Calculated properties

At the DD-PBE0 on HSE06 geometries level, Zn_In–Zn_In in bixbyite In2O3 (Ia-3) (charge -1, spin 1/2, on the In site with 6 O at a mean 2.18 Å and the In site with 6 O at a mean 2.19 Å, about C1 symmetry, nucleus: In with 6 O at 2.14 to 2.21 Å, 3.97 Å from the atom with the most spin) (remark: this charge is never the stable one) shows an indium-115 quadrupole coupling constant eQV_zz/h of 167 MHz and a Voronoi atomic spin population ρ of 0.000 electrons.